DFT results

Fe3CoPdNi (space group Amm2), (010) surface, 5.5 Å film
functional: DFT (PBEsol)
magnetic moment: 1.92 μB/atom

CuNi, (100) thin film, slab thickness ca. 8 Å, Miller indices {111} in the underlying cubic lattice, Fe substitution at the outermost Cu positions
functional: WC
remark: doubtful
magnetic moment: 0.98 μB/atom

RuCaBaO4 (space group I4mm)
functional: HSE06 hybrid DFT
magnetic moment: 0.29 μB/atom

(110) L10 FeNi surface (space group P4/mmm), film thickness 5.3 Å
functional: vdW-DF2
magnetic moment: 1.73 μB/atom